Computed values

We ran one-shot HSE06 on r2SCAN+rVV10 orbitals and geometries on a substrate-free GeO2 film (tetragonal rutile, P42/mnm) with (110) orientation and 4 layers of cations (p(2×1), 1 × (3 O → 2 N) per face per 36 Å² cell) (remark: not checked against measurements) and found that its specific surface energy (mean of both faces, relative to the crystal and free NH3 and H2O at 0 K) is 2.34 J/m2, its energy with respect to rutile-structured (P42/mnm) bulk and isolated gas-phase NH3 and H2O at 0 K is 655.0 meV per cation, its reaction energy ΔE of the bare slab with NH3, giving off H2O, per 3 O removed and 2 N incorporated (ΔE < 0 favourable) is 2.944 eV and its Δ(E_vac − E_VBM) relative to the bare film (bulk VBM, mean of the two faces) is -0.36 eV. When Be on Ga's site next to C on O's site in β-Ga2O3 [C2/m] (charge +3, on the Ga site with 6 O at 1.94 to 2.07 Å and the O site with 4 Ga at 1.87 to 2.07 Å) is calculated with r2SCAN (remark: such values missed their lab check), the initial-state E_B(defective) − E_B(pristine) for O 1s, averaged over 2 atoms 1.9 Å from the defect center is 2.71 eV, the initial-state E_B(defective) − E_B(pristine) for O 1s, averaged over 2 atoms 2.0 Å from the defect center is 1.35 eV, the O 1s binding energy shift relative to defect-free bulk in the initial-state approximation (single atom 2.4 Å from the defect centre) is 0.93 eV, the O 1s binding energy shift relative to defect-free bulk in the initial-state approximation (single atom 3.1 Å from the defect centre) is 1.50 eV, the O 1s binding energy shift relative to defect-free bulk in the initial-state approximation (single atom 3.5 Å from the defect centre) is 1.50 eV and the O 1s binding energy shift relative to defect-free bulk in the initial-state approximation (single atom 3.6 Å from the defect centre) is 0.62 eV. When Lu_Hf–Ti_Hf in monoclinic hafnia [P2_1/c] (charge +1, spin 1, about C1 symmetry, nucleus: Ti with 7 O at 1.82 to 2.22 Å, part of the defect, 2.08 Å from the atom with the most spin) is calculated with r2SCAN on HSE06 geometries (remark: transition-metal guests' couplings missed their lab check; the orbital term is left out, and may be large; in a test radical the isotropic part was over 25% off the all-electron value), the ⁴⁷Ti anisotropic hyperfine coupling b (A∥ = a + 2b) is -0.12 MHz. When interstitial Na in W2C [P-31m] is calculated with optB86b-vdW on r2SCAN geometries (remark: not checked against measurements), the dissolution energy of Na, referenced to bulk Na is 6.16 eV. When the reaction B-O + H2S → B-SH + H-O of one molecule with one B-O bond in borophosphosilicate glass (Si28B6P4O75, B:P:Si = 3:2:14) (for one 1.37 Å B–O bond chosen for a low-energy transition state, attacked B bonded to 3 O, leaving O bonded to 1 B and 1 Si with a bond angle of 127°) is calculated with rev-vdW-DF2 on r2SCAN+rVV10 geometries (remark: barely checked against measurements; the glass is a bond-switching model; probably about 0.2 eV too low, to judge by coupled cluster on molecules), the transition-state energy relative to the gas-phase molecule and pristine glass is 1.02 eV and the activation energy relative to the molecule's lowest-energy state next to the bond is 1.10 eV. When a C atom (in C11H19O2Ti; bonded to 3 H and C; 4.4 Å above the adsorbate-free surface's top heavy atom; one of 3 alike) of the adsorbed product of the step O-Ti(C5Me5)(OMe)2* + H2O → O-Ti(C5Me5)(OH)(OMe)* + MeOH (earlier: Ti(C5Me5)(OMe)3 binds at O-H and loses OMe as MeOH) on hydroxylated anatase TiO2(001), with 4.7 terminal OH per nm² (coverage 0.78 per nm²) is calculated with r2SCAN+rVV10 (remark: the real surface's full reconstruction is left out; the product may have lower forms), the bond length d(C-H) is 1.09 Å and the bonded C–C distance is 1.49 Å. When the point defect Pd_Ga in cubic gallium(III) arsenide (spin-polarized, total moment 3 μB at charge state 0 and 2 μB at charge state -1) is calculated with DD-r2SCAN (remark: the spin is unsure; such values missed their lab check), the structural relaxation energy of the q = 0 state from the atomic positions of the q = -1 state is 0.14 eV, the Huang–Rhys factor on the q = 0 potential energy surface, starting from the q = -1 structure is 11, the ħΩ (charge 0, 0/-1 configuration coordinate) is 12 meV, the structural relaxation energy of the q = -1 state from the atomic positions of the q = 0 state is 0.14 eV, the Huang–Rhys factor on the q = -1 potential energy surface, starting from the q = 0 structure is 11 and the ħΩ (charge -1, 0/-1 configuration coordinate) is 12 meV. We ran r2SCAN+rVV10 on an adsorbed N atom on α-cristobalite SiO2(101) with 4.9 NH2 per square nanometre (coverage 0.61 per nm², reacted: N2H2 (with NH2 from the surface, on Si)) (remark: not checked against measurements; the surface is metastable, as it has a lower form; other products may be lower) and found that its energy of reactive adsorption from the gas phase, negative for exothermic adsorption is -2.42 eV. We ran rev-vdW-DF2 on the band of the Co-C stretch of CH bonded to two C and Co (mixed with the skeletal bend at CH bonded to two C and Co; one mode per cell) at the reacting site after the step CoCp(CO)2 → Co(C5H5)(CO)* + CO* on bare Ru(0001) surface (1.0 nm² per periodic cell) (remark: the product may have lower forms) and found that its average bond length for the stretching mode is 2.090 Å. We ran r2SCAN on HSE06 geometries on Al_Zr–V_O in monoclinic zirconium dioxide [P2_1/c] (charge +2, spin 1/2, on the O site with 3 Zr at a mean 2.09 Å, about C1 symmetry, nucleus: Zr with 7 O at 2.04 to 2.30 Å, 4.35 Å from the atom with the most spin) (remark: the isotropic part is numerically unsure by about 3 MHz; the isotropic part lacks core polarization; in a test radical the isotropic part was over 25% off the all-electron value) and found that its ⁹¹Zr Fermi contact term A_iso is -6.39 MHz. When iridium diffusion by exchange with a vacancy in NbC (niobium monocarbide) [Fm-3m] (substituting for C, as a complex with a vacant C site) is calculated with PBEsol on r2SCAN geometries (remark: not checked against measurements; the ideal crystal is unstable in this method), the vacancy–solute binding energy, positive for attraction is 0.02 eV. When an O atom (bonded to 4 Zn; 3.60 Å from the defect) at interstitial H (charge +1; as a hydroxyl; nearest metals Zn at 2.3 Å, Zn at 2.4 Å, Zn at 2.5 Å, Zn at 2.5 Å and Zn at 2.8 Å) in a-In-Zn-O (cation ratio In:Zn = 1:5) is calculated with r2SCAN (remark: such values missed their lab check; a learned potential made the glass), the C_Q (e²qQ/h) of ¹⁷O is -1.38 MHz and the quadrupolar asymmetry is 0.38.